Simulation summary

Task: estimate the r²SCAN+U result for PuLa2Rb2O6 [No. 12].
Answer: electrons per atom (filled shells, Rb 4p) 5.9, band centre from the valence band top (filled shells, Rb 4p) -10.95 eV, electrons per atom (filled shells, La 5d) 1.2, band centre from the valence band top (filled shells, La 5d) -2.65 eV, electrons per atom (filled shells, La 4f) 0.2 and band centre from the valence band top (filled shells, La 4f) -1.78 eV

Task: estimate the r2SCAN meta-GGA result for Sn3HfLa [No. 194].
Answer: electrons per atom (filled shells, Sn 5s) 1.3, band centre from the Fermi level (filled shells, Sn 5s) -7.78 eV, electrons per atom (filled shells, Sn 5p) 2.7 and band centre from the Fermi level (filled shells, Sn 5p) -2.78 eV

Task: estimate the r2SCAN meta-GGA result for MnVAs [No. 62].
Answer: electrons per atom (filled shells, As 4p) 4.1 and band centre from the Fermi level (filled shells, As 4p) -4.79 eV

Task: estimate the r2SCAN meta-GGA result for SrLiP [No. 187].
Answer: electrons per atom (filled shells, P 3p) 4.9 and band centre from the valence band top (filled shells, P 3p) -1.22 eV